{"formula": "intermetallic Ca2ZnBi2", "sg": "Ibam", "xc": "PBE+D3", "atomic volume [Å^3/atom]": 30.1}